DFT results

DFT (r2SCAN) run on monoclinic Pt₃Sn₂Sb₄ (space group No. 6) finished: D_calc = 10.21 g/cm^3, decomposition energy (negative if stable) = 4 meV atom⁻¹, atomization energy per atom = 4.25 eV atom⁻¹, DOS at the Fermi level = 0.26 per eV per atom
DFT (r2SCAN) run on rhombohedral Cr₃N₂ (space group No. 167) (remark: the magnetic order is undecided) finished: highest magnetic moment on any atom = 2.08 Bohr magnetons, saturation magnetization = 0.50 T, magnitude of the spin polarization at the Fermi level = 66 %, energy change from FM to the most stable non-FM ordering = -182 meV per magnetic atom
r2SCANh run on monoclinic CaZn₃₁O₁₆Se₁₆ (space group No. 5) finished: calculated energy gap including spin-orbit interaction = 1.82 eV, D_calc = 5.63 g/cm^3, decomposition energy (negative if stable) = 117 meV atom⁻¹
DFT (r2SCAN) run on sulvanite-type Cu₃VSe₄ finished: formation energy = -0.58 eV atom⁻¹
r2SCANh run on cubic BiGa₁₅N₁₆ (space group No. 229) finished: D_calc = 7.83 g/cm^3, decomposition energy (negative if stable) = 588 meV atom⁻¹
r2SCAN+rVV10 run on tetragonal Sc₂GeS (space group No. 141) finished: shear modulus = 61 GPa, E = 149 GPa
DFT (r2SCAN) run on ZrMoN2 (space group P-6m2) finished: D_calc = 8.03 g/cm^3, atomization energy per atom = 6.26 eV atom⁻¹, DOS at the Fermi level = 0.176 per eV per atom
PBE0 run on trigonal K₈Li₈Pb₇VF₄₈ (space group No. 149) (remark: the magnetic order is undecided) finished: highest magnetic moment on any atom = 0.78 Bohr magnetons, saturation magnetization = 0.01 T
hybrid DFT (HSE06) run on ZnC2S2O6F6 (space group R-3) finished: calculated VBM–CBM gap = 8.14 eV
DFT (r2SCAN) run on tetragonal La₃Co₄B₄N₃ (space group No. 139) finished: D_calc = 7.29 g/cm^3, decomposition energy (negative if stable) = 43 meV atom⁻¹, atomization energy per atom = 5.84 eV atom⁻¹, DOS at the Fermi level = 0.16 per eV per atom
DFT (r2SCAN) run on rhombohedral ScNbNi₂Sn₂ (space group No. 160) finished: net magnetization = 0.00 μB/atom
DFT (r2SCAN) run on cubic Ti₈CN₇ (111) (space group No. 225) (remark: on the first side of (111), next to Ti) finished: DFT-r2SCAN reaction barrier for NH₃ dissociation from the adsorbed molecular precursor = 0.09 eV, transition-state energy E_TS for dissociative adsorption of NH₃ (r²SCAN) = -1.368 eV, E_ads(dissociated NH₃, adjacent fragments, r2SCAN) = -3.94 eV
DFT (r2SCAN) run on tetragonal Hf₂ZrSi₂ (310) (space group No. 127) finished: workfunction = 3.90 eV
DFT (r2SCAN) run on monoclinic LaAu₂In₃ (201) (space group No. 12) finished: E_surf = 0.86 J m-2
r2SCANh run on rhombohedral TcGa₃₁Sb₈As₂₄ (space group No. 160) finished: D_calc = 5.43 g/cm^3, decomposition energy (negative if stable) = 58 meV atom⁻¹
derived from HSE06, and from the study of self-trapping (r2SCAN, with the carrier's self-interaction removed), with any spin-orbit correction run on BiNbO4 (space group Cmc21) finished: calculated conduction band minimum relative to the small hole polaron level, with any spin-orbit correction to E_g = 2.59 eV
DFT (r2SCAN) run on wurtzite ZnO finished: D_calc = 5.70 g/cm^3, decomposition energy (negative if stable) = -968 meV atom⁻¹, atomization energy per atom = 3.77 eV atom⁻¹; vs measured: density = 5.606 g/cm³ (zincite), cohesive energy = 724 kJ/mol (hexagonal, atomization energy at 0 K)
r2SCAN, against HSE06's band edges run on epsilon-Bi₂O₃, zinc interstitial defect finished: donor ionization energy ΔE_D from the conduction band edge = 0.76 eV, depth of the deepest CTL from the closest band edge = 0.76 eV
DFT (r2SCAN) run on Cr2AlC MAX phase (space group P63/mmc), no spin finished: formation energy = -0.07 eV atom⁻¹
DFT (LDA) run on tetragonal TiSn₂O₄ (space group No. 135), compare: mixture finished: DFT-LDA atomic volume = 14.68 Å³ per atom, LDA formation energy = -2.312 eV atom⁻¹
r2SCAN+U run on monoclinic Sr₂FeTaO₆ (001) (space group No. 14) (remark: with the H2O split) finished: ΔE_ads(H₂O) at a metal/metalloid cation site = -1.61 eV, cation-site adsorption energy of CO relative to that of H₂O = 1.05 eV
DFT (r2SCAN) run on tetragonal Pr₂PtO₄ (space group No. 139) finished: atomic volume = 14.6 Å³ per atom
DFT (r2SCAN) run on Ba15Cu32GeO32 (space group I-4m2), (100) surface (remark: may be polar) finished: E_surf = 0.64 J m-2
DFT (r2SCAN) run on tetragonal NdAlGe (space group No. 109) finished: minimum swap energy ΔE_swap over pairs of unlike atoms = 0.77 eV